[LAK with a full core hole on r2SCAN geometries] amorphous Ga-Zn mixed oxide with a molar Ga-to-Zn ratio of 2:1, O atom (of a hydroxyl; neighbours Ga at 1.95 Å (which has 5 O), Zn at 2.10 Å (4 O), Zn at 2.10 Å (5 O); H at 1.000 Å; 1.0 Å from the defect) at interstitial H (charge +1; as a hydroxyl; nearest metals Ga at 2.4 Å, Zn at 2.5 Å, Zn at 2.5 Å, Ga at 2.7 Å and Ga at 2.8 Å), broadening of 1 eV, energy axis shifted so the ZnO peak matches experiment (remark: not checked against measurements; a learned potential made the glass): peak cross-section of the O K-edge absorption (the only peak) = 1.66 Mb
[r2SCAN with half a core hole] a-InGaZnO4 cooled at a rate of 3 × 10¹² K/s, O atom (neighbours Ga at 1.84 Å (which has 4 O), Ga at 1.88 Å (4 O), In at 2.09 Å (6 O)), no defects, quench #7, broadening = 1 eV, energy calibrated to expt. ZnO peak (remark: not checked against measurements; a learned potential made the glass): peak cross-section of the O K-edge absorption (1st of 3 peaks) = 1.14 Mb, peak cross-section of the O K-edge absorption (2nd of 3 peaks) = 0.47 Mb, peak cross-section of the O K-edge absorption (3rd of 3 peaks) = 0.47 Mb
[LAK with a full core hole on r2SCAN geometries] amorphous In-Zn mixed oxide with a molar In-to-Zn ratio of 2:1, mean spectrum of 8 random O atoms, no defects, quench #3, broadening = 1 eV, energy calibrated to expt. ZnO peak (remark: not checked against measurements; a learned potential made the glass): peak cross-section of the O K-edge absorption (the only peak) = 0.94 Mb
[LAK with a full core hole on r2SCAN geometries] amorphous Ga-Zn mixed oxide with a molar Ga-to-Zn ratio of 1:5, O atom (neighbours Ga at 1.82 Å (which has 4 O), Zn at 1.96 Å (4 O), Zn at 1.97 Å (4 O)), no defects, quench #4, broadening = 1 eV, energy calibrated to expt. ZnO peak (remark: not checked against measurements; a learned potential made the glass): peak cross-section of the O K-edge absorption (1st of 2 peaks) = 1.20 Mb, peak cross-section of the O K-edge absorption (2nd of 2 peaks) = 0.43 Mb
[r2SCAN with half a core hole] amorphous Ga-Zn mixed oxide with a molar Ga-to-Zn ratio of 1:1, O atom (neighbours Ga at 1.85 Å (which has 4 O), Ga at 1.88 Å (4 O), Ga at 1.91 Å (4 O)), no defects, quench #7, broadening = 1 eV, energy calibrated to expt. ZnO peak (remark: not checked against measurements; a learned potential made the glass): peak cross-section of the O K-edge absorption (the only peak) = 1.70 Mb
[r2SCAN with half a core hole] non-crystalline In–Ga–Zn oxide with [In]:[Ga]:[Zn] = 2:3:1, O atom (neighbours Ga at 1.78 Å (which has 4 O), In at 2.05 Å (5 O), In at 2.18 Å (6 O)), no defects, quench #5, broadening = 1 eV, energy calibrated to expt. ZnO peak (remark: not checked against measurements; a learned potential made the glass): peak cross-section of the O K-edge absorption (1st of 3 peaks) = 0.95 Mb, peak cross-section of the O K-edge absorption (2nd of 3 peaks) = 0.93 Mb, peak cross-section of the O K-edge absorption (3rd of 3 peaks) = 0.39 Mb
[r2SCAN with half a core hole] Ga2O3 in the amorphous state, O atom (neighbours Ga at 1.83 Å (which has 4 O), Ga at 1.87 Å (4 O), Ga at 1.91 Å (5 O); 3.2 Å from the defect) at an O vacancy (charge +2; the missing O was bonded to 3 Ga; nearest metals Ga at 1.8 Å, Ga at 2.1 Å, Ga at 2.4 Å, Ga at 2.8 Å and Ga at 3.3 Å), broadening of 1 eV, energy axis shifted so the ZnO peak matches experiment (remark: not checked against measurements; a learned potential made the glass; the structure isn't a minimum in HSE06; includes a lasting rearrangement of the glass): peak cross-section of the O K-edge absorption (1st of 2 peaks) = 1.07 Mb, peak cross-section of the O K-edge absorption (2nd of 2 peaks) = 1.24 Mb
[LAK with a full core hole on r2SCAN geometries] amorphous In-Zn mixed oxide with a molar In-to-Zn ratio of 1:5, O atom (of a hydroxyl; neighbours Zn at 2.00 Å (which has 5 O), Zn at 2.00 Å (4 O), Zn at 2.02 Å (4 O); H at 1.022 Å; 1.02 Å from the defect) at interstitial H (charge +1; as a hydroxyl; nearest metals Zn at 2.4 Å, Zn at 2.4 Å, Zn at 2.4 Å, Zn at 2.5 Å and Zn at 2.5 Å), broadening of 1 eV, energy axis shifted so the ZnO peak matches experiment (remark: not checked against measurements; a learned potential made the glass): peak cross-section of the O K-edge absorption (the only peak) = 1.38 Mb
[r2SCAN with half a core hole] amorphous In-Zn oxide (In:Zn = 1:1), O atom (neighbours In at 2.05 Å (which has 5 O), Zn at 2.16 Å (5 O), In at 2.18 Å (6 O), In at 2.22 Å (6 O)), defect-free, quenched sample 6, 1 eV broadening, energy scale calibrated to ZnO's measured peak (remark: not checked against measurements; a learned potential made the glass): peak cross-section of the O K-edge absorption (1st of 4 peaks) = 1.04 Mb, peak cross-section of the O K-edge absorption (2nd of 4 peaks) = 0.97 Mb, peak cross-section of the O K-edge absorption (3rd of 4 peaks) = 0.73 Mb, peak cross-section of the O K-edge absorption (4th of 4 peaks) = 0.45 Mb
[LAK with a full core hole on r2SCAN geometries] non-crystalline In–Ga–Zn oxide with [In]:[Ga]:[Zn] = 1:3:2, O atom (neighbours Ga at 1.81 Å (which has 4 O), Zn at 1.95 Å (4 O), In at 2.11 Å (5 O)), no defects, quench #7, broadening = 1 eV, energy calibrated to expt. ZnO peak (remark: not checked against measurements; a learned potential made the glass): peak cross-section of the O K-edge absorption (1st of 3 peaks) = 1.08 Mb, peak cross-section of the O K-edge absorption (2nd of 3 peaks) = 0.68 Mb, peak cross-section of the O K-edge absorption (3rd of 3 peaks) = 0.62 Mb
[r2SCAN with a full core hole] non-crystalline In–Ga–Zn oxide with [In]:[Ga]:[Zn] = 1:4:1, O atom (neighbours Ga at 1.85 Å (which has 4 O), Ga at 1.87 Å (4 O), Ga at 1.91 Å (5 O); 2.41 Å from the defect) at an O vacancy (charge +2; the missing O was bonded to 1 In and 3 Ga; nearest metals Ga at 2.1 Å, Ga at 2.2 Å, Ga at 2.3 Å, In at 2.5 Å and Ga at 3.1 Å), broadening of 1 eV, energy axis shifted so the ZnO peak matches experiment (remark: not checked against measurements; a learned potential made the glass; includes a lasting rearrangement of the glass): peak cross-section of the O K-edge absorption (1st of 2 peaks) = 1.14 Mb, peak cross-section of the O K-edge absorption (2nd of 2 peaks) = 1.00 Mb
[r2SCAN with a full core hole] amorphous In-Zn oxide (In:Zn = 1:3), O atom (neighbours Zn at 1.93 Å (which has 4 O), Zn at 1.98 Å (4 O), Zn at 2.03 Å (4 O), In at 2.25 Å (5 O)), defect-free, quenched sample 7, 1 eV broadening, energy scale calibrated to ZnO's measured peak (remark: not checked against measurements; a learned potential made the glass): peak cross-section of the O K-edge absorption (1st of 4 peaks) = 1.06 Mb, peak cross-section of the O K-edge absorption (2nd of 4 peaks) = 0.90 Mb, peak cross-section of the O K-edge absorption (3rd of 4 peaks) = 0.41 Mb, peak cross-section of the O K-edge absorption (4th of 4 peaks) = 0.35 Mb